DFT results

| crystal | space group | case | theory | calculated lowest direct bandgap [eV] | expt. |
|---|---|---|---|---|---|
| SnS₂ (tin disulfide) | No. 227 | +0.75% biaxial strain in the (001) plane | HSE06@PBE | 2.043 | unstrained SnS2 (CdI2 type, P-3m1): smallest direct gap = 2.88 eV (single crystal, forbidden direct transitions, optical absorption) |